Computed values

We ran DD-r2SCANH on stibnite antimony sulfide [#62] and found that its calculated largest gap near EF is 1.864 eV and its calculated electronic gap between occupied and empty levels is 1.864 eV. Experiment gives it a band gap of 1.7 eV (0 K).

We ran SevenNet-0 (machine-learned potential) on the (110) surface of Ta₃Nb₄Mn intermetallic [#123] (11.3 Å film) and found that its surface energy γ is 2.34 J/m^2.

When ordered Zr₀.₂₅Ti₀.₇₅O₂ [#8] is calculated with r2SCAN meta-GGA, the E_form is -3.44 eV atom⁻¹.

When Si substituting for Sb in IrSbTe [P213] (1 in 8) is calculated with r2SCAN meta-GGA (remark: doubtful), the substitutional energy is 0.93 eV.

We ran r2SCAN meta-GGA on MgP4 [P21/c] and found that its optical transition energy (median) is 4.849 eV.

When TlAsP₂Se₆ [#4] is calculated with HSE06 hybrid DFT, the E_form is -0.20 eV atom⁻¹.

When the (11-20) surface of Mg5Zn [P-6m2] (6.3 Å film) is calculated with r2SCAN meta-GGA, the mean nearest-neighbour (NN) spacing is 2.892 Å, the height difference between the highest and lowest nuclei in the film is 4.655 Å and the min. internuclear distance is 2.598 Å.

We ran MS-B86bl on a neutral vacant tantalum site (Va_Ta) (site 4 of 5) in hafnium tantalum molybdenum carbide Hf₂Ta₅MoC₆ [#1] (28-atom cell) and found that its average DOS within approximately ±0.4 eV of the Fermi level is 0.327 states/eV per atom.

When a neutral vacant gallium site (Va_Ga) (next to 1 Ga, 2 S and 1 Te) in a sheet of ordered GaTe₀.₂₅Se₀.₂₅S₀.₅ (32-atom cell, from the pure elements) is calculated with DFT (PBEsol), the formation energy E_f is 2.04 eV.

We ran DFT (PBEsol) on MgCd₂Y₃Cu₃ intermetallic [#38] and found that its E_form is -0.29 eV atom⁻¹.

When HfTaNiSi2 [C2/m] is calculated with r2SCAN meta-GGA, the average DOS within approximately ±0.2 eV of the Fermi level is 0.447 states/eV per atom.

We ran r2SCAN meta-GGA on a neutral Tc vacancy in CsTcCl6 [R-3m] (32-atom cell) and found that its average DOS within approximately ±0.4 eV of the Fermi level is 1.179 states/eV per atom.

When the (101̄0) surface of Y₄PdZn₂Al intermetallic [#166] (7.2 Å film) is calculated with DFT (PBEsol), the E_vac − EF is 3.29 eV.

When the (101̄0) surface of silver chromium titanium selenide Ag₂Cr₂TiSe₆ [#162] (16.3 Å film) is calculated with HSE06 hybrid DFT, the net spin moment is 0.55 Bohr magnetons per atom.

When Sc3PdCu2Zn3 [P-62m] is calculated with r2SCAN meta-GGA (remark: doubtful: it includes the strain energy of another functional's geometry), the E_form is -0.44 eV atom⁻¹.

When the chromium gallium sulfide CrGaS₃ [#36] is calculated with rev-vdW-DF2 (remark: doubtful), the harmonic mean of the directional hole effective masses is 1.719 m₀.

We ran DFT (PBEsol) on a neutral vacant titanium site (Va_Ti) in Ti₄CoBi₂ intermetallic [#15] (28-atom cell, from the pure elements) (remark: doubtful: it relaxed to a cell whose proportions differ from the given one's by over 8%) and found that its formation energy E_f is 2.10 eV.

When Hf₅Ru₄Ni intermetallic [#123] is calculated with MACE-MPA-0 (machine-learned potential), the E_form is -0.73 eV atom⁻¹.

We ran r2SCAN meta-GGA on Sr3CaIrO6 [R-3c] and found that its cell length a is 9.738 Å and its c-axis lattice parameter is 11.45 Å.

We ran DFT (PBEsol) on a (001) slab of V₄Pd₅ intermetallic (about 7 Å thick, with Ni for the outermost Pd) and found that its average DOS within approximately ±0.2 eV of the Fermi level is 1.108 states/eV per atom, its spin polarisation in the vicinity of the Fermi level is 0.18 % and its largest local spin magnetic moment μ_spin is 0.894 μB.

We ran r2SCAN+SOC on the (10-10) surface of PtAgBi2 [P-3m1] (11.5 Å film) and found that its average DOS within approximately ±0.2 eV of the Fermi level is 0.417 states/eV per atom.

We ran r2SCAN meta-GGA on niobium-site tin (Sn_Nb) (site 2 of 4) in Nb₆WIr intermetallic [#38] (4.17% Sn) and found that its average DOS within approximately ±0.4 eV of the Fermi level is 0.637 states/eV per atom.

We ran HSE06 hybrid DFT on the (101̄1) surface of potassium trifluorostannate(II) (KSnF₃) [#148] (10.7 Å film) and found that its surface energy γ is 0.23 J/m^2.

When the Ti₃Nb₃GeSi₂(101̄0) surface [#189] (11.8 Å film) is calculated with rev-vdW-DF2 (remark: doubtful: it includes the strain energy of another functional's geometry), the surface energy γ is 2.72 J/m^2.